Calculated properties

Calculations on Mo2SiP in P4mm with PBEsol yield a lowest Γ-point phonon frequency excluding acoustic modes (imaginary reported as negative) of 204.2 cm⁻¹, a basal-plane resistivity due to electron-phonon scattering at 300 K of 17.06 micro-ohm cm, a phonon contribution to the c-axis resistivity at 300 K of 14.84 micro-ohm cm, an electron-phonon mass enhancement parameter λ of 0.346 and an electronic mean free path at T = 300 K of 8.422 nm.

With r2SCAN, we obtain for Rb2TeBr4I2 in #87 a lowest Γ-point phonon frequency excluding acoustic modes (imaginary reported as negative) of 23.31 cm⁻¹, a mean high-frequency relative permittivity of 4.006, a direction-averaged n(0) of 2.002 and a birefringence Δn (n_e − n_o) of 0.179.

With PET-OMat-S (machine-learned potential), we obtain for IrNaTe2 in #194 (+1.5% biaxial strain in the (0001) plane) (remark: without LO-TO splitting) a maximum zone-center phonon frequency (no LO-TO splitting) of 167 cm⁻¹.

Calculations on AlSrBaGe in #38 with HSE06 yield a compression modulus of 30 GPa.

Calculations on Cu4ZnZr in #216 with PBEsol yield a lowest Γ-point phonon frequency excluding acoustic modes (imaginary reported as negative) of 99.40 cm⁻¹.

With r2SCAN, we obtain for PtAgCsF6 in #149 a density of 4.779 g/cc, a mean NN distance of 2.119 Å, a length of lattice vector a of 6.030 Å and an avg. NN distance at the Cs site (6 neighbors) of 2.985 Å.

Calculations on Ru2CaGe2 in #139 with PBEsol yield a volume per atom of 18 Å³/atom.

With HSE06, we obtain for Zn4Au4Y2CaSr in #12 (+1.2% biaxial strain in the (001) plane) a computed energy gap of 0.0 eV.

Calculations on Zn7HgS7Se in #156 with PET-OMAD-S (machine-learned potential) yield a ΔH_f of -0.7 eV atom⁻¹.

Calculations on Al2Sc2GaN5 in #5 with PBEsol (remark: doubtful) yield a hole eff. mass (directional harmonic avg.) of 2.932 m_e.

Calculations on Rh2Ni in #139 with PBEsol yield a compression modulus of 272 GPa.

Calculations on SnMoO4 in I41md with TASK (remark: not the ground state) yield an electronic density of states near the Fermi level (within about 0.4 eV) of 0.162 states/eV per atom, a spin polarization ratio near the Fermi energy of 100 % and a max. atomic spin moment m_s of 1.910 μB.

Calculations on Ba2AlO3Cl in P4/nmm with MACE-MPA-0 (machine-learned potential) yield a ΔH_f of -2.8 eV atom⁻¹.

With PBEsol, we obtain for SnGe8Pb3 in #25 a volume per atom of 28 Å³/atom.

Calculations on Li3Au3H4F2 in Cm with r2SCAN (remark: doubtful: the cell and its end members may not have kept one structure) yield a formation energy referenced to the R-3m phases of LiAuH2 and LiAuF2 of -61.12 meV/atom.

Calculations on Mg2Zn2SeTe3 in #160 (-1% uniaxial strain along [11-20]) with AM05 yield a volume per atom of 29 Å³/atom.